When GeO2 (P42/mnm) is measured, the band gap is 4.68 eV (rutile).
Q: What does PBEsol give for rutile GeO$_2$ (#136)?
A: The calculated minimum direct band gap is 1.596 eV.

Q: What does GW (G0W0@PBE) give for ordered Ge$_{0.25}$Si$_{0.75}$O$_2$ (#10) (-1% biaxial strain in the (001) plane)?
A: The calculated minimum direct band gap is 6.346 eV.

Task: estimate the HSE06@PBE result for GeSi$_5$ (#156).
Answer: calculated minimum direct band gap 1.994 eV

As measured, BAs (F-43m) has a smallest direct gap of 4.12 eV (298 K, ellipsometry).
Q: What does HSE06 give for cubic BAs (#216)?
A: The calculated minimum direct band gap is 4.127 eV.